First-principles data

[HSE12] NaAlP2Se6 in C2, sheet, 1 layer (remark: doubtful: differences from other cells or methods may come from unequal k-meshes, smearings or other settings): computed band gap = 3.6 eV
[SevenNet-l3i5 (machine-learned potential)] strontium copper manganese selenide (SrCuMnSe₃) in P2₁/m, (010) facet, 7.8 Å thin film: surface energy σ = 0.3 J/m²
[MS-B86bl] BaMg₄In₈ intermetallic in C2/m, neutral indium vacancy (site 1 of 4), periodic cell with 26 atoms: density of electronic states g(E) within roughly 0.4 eV on either side of the Fermi level = 0.423 states/eV per atom
[rMS-RPBEl] rubidium gallium phosphide (RbGaP) in C2/m, (010) facet, 7.9 Å thin film: computed band gap = 0.8 eV